First-principles data

## AlB₂N₃ (I4̄m2), +1.6% biaxial strain in the (001) plane
PBEsol results
B0: 278 GPa

## TiWC (I4̄m2)
r2SCAN results
average volume per atom: 12.9 Å³/atom